DFT results

crystal  symmetry  system  method  result
MgSc₂Ir  P4/mmm, no. 123  (110) surface, 8.8 Å thick film  DFT (PBEsol)  work function φ 3.6 eV
Ta2MnFe  P4/mmm  Co substituting for Mn, 1 in 8  r2SCAN meta-GGA  density of states N(E) averaged over approximately EF ± 0.4 eV 0.544 states/eV per atom; spin polarization near EF 51.32 %; net spin magnetic moment per cell 9.188 μ_B; max. atomic spin moment ms 1.564 μ_B